Calculated properties

gaseous [AlH3]2, name: aluminium trihydride dimer / ωB97X-D3(BJ) / per-atom Al Hirshfeld charge 0.40 e / least positive hydrogen partial atomic charge (Hirshfeld) -0.15 e / maximum Hirshfeld partial charge among the H atoms -0.10 e